Simulation summary

When the 13 non-hydroxyl O atoms (those within 4 Å of the defect) at interstitial H (charge +1; as a hydroxyl; nearest metals Zn at 2.4 Å, Zn at 2.4 Å, Zn at 2.6 Å, Ga at 2.8 Å and Zn at 2.8 Å) in amorphous In-Ga-Zn oxide (In:Ga:Zn = 1:3:6) is calculated with DFT (r2SCAN) (remark: not checked against measurements; a learned potential made the glass; includes a lasting rearrangement of the glass; without the cell's charged background, about 0.2 eV higher per unit of positive charge), the mean initial-state O 1s binding-energy shift (relative to the same atoms without the defect) is 0.06 eV.
When the 11 O atoms (those within 4 Å of the defect) at an O vacancy (charge 0; the missing O was bonded to 1 In and 3 Zn; nearest metals Zn at 1.6 Å, In at 1.6 Å, Zn at 2.2 Å, Zn at 2.8 Å and In at 3.3 Å) in amorphous In-Zn oxide (In:Zn = 1:2) is calculated with DFT (r2SCAN) (remark: not checked against measurements; a learned potential made the glass; it may ionize in a larger cell), the mean initial-state O 1s binding-energy shift (relative to the same atoms without the defect) is -0.03 eV.
We ran DFT (r2SCAN) on the 11 non-hydroxyl O atoms (those within 4 Å of the defect) at interstitial H (charge -1; as a hydroxyl; nearest metals Zn at 2.4 Å, Ga at 2.5 Å, Ga at 2.5 Å, Ga at 2.6 Å and Zn at 3.3 Å) in a-InGaZnO (In:Ga:Zn = 2:1:3) (remark: not checked against measurements; a learned potential made the glass; metals trap two of the electrons, and in HSE06 such forms are almost never as stable as charge +1; includes a lasting rearrangement of the glass; without the cell's charged background, about 0.2 eV higher per unit of positive charge) and found that its mean initial-state O 1s binding-energy shift (relative to the same atoms without the defect) is -0.07 eV.
We ran DFT (r2SCAN) on the 17 O atoms (those within 4 Å of the defect) at an O vacancy holding one H (charge -1; as H on metal; the missing O was bonded to 1 In and 2 Ga; nearest metals Ga at 1.7 Å, In at 1.8 Å, Ga at 2.2 Å, Ga at 3.2 Å and Ga at 3.3 Å) in amorphous In-Ga oxide (In:Ga = 1:5) (remark: not checked against measurements; a learned potential made the glass; metals trap two of the electrons, and in HSE06 such forms are almost never as stable as charge +1; without the cell's charged background, about 0.2 eV higher per unit of positive charge) and found that its mean initial-state O 1s binding-energy shift (relative to the same atoms without the defect) is -0.13 eV.